Simulation summary

When the (V_O + Si_Hf) complex in ordered Hf0.5Zr0.5O2 (Pc) (polar orthorhombic phase, Hf and Zr in alternate (001) planes, charge -1, spin 1/2, on the O site with 2 Hf and 1 Zr at a mean 2.11 Å, about C1 symmetry, nucleus: Zr with 7 O at 2.09 to 2.29 Å, 3.12 Å from the atom with the most spin) is calculated with PBEsol on HSE06 geometries (remark: the isotropic part is numerically unsure by about 3 MHz; the isotropic part lacks core polarization), the isotropic ⁹¹Zr hyperfine coupling a is 10.3 MHz.
We ran r2SCAN on HSE06 geometries on Cl on O's site next to Y on Zr's site in monoclinic ZrO2 (P21/c) (charge -1, spin 1/2, on the O site with 3 Zr at a mean 2.09 Å, about C1 symmetry, nucleus: Zr with 7 O at 2.06 to 2.29 Å, 5.56 Å from the atom with the most spin) (remark: hardly checked against measurements for such a metal; much of the isotropic part may be the PAW potential's error; the isotropic part is numerically unsure by about 3 MHz; the orbital term is left out, and may be large; the isotropic part lacks core polarization; in a test radical the isotropic part was over 25% off the all-electron value) and found that its isotropic ⁹¹Zr hyperfine coupling a is -4.64 MHz.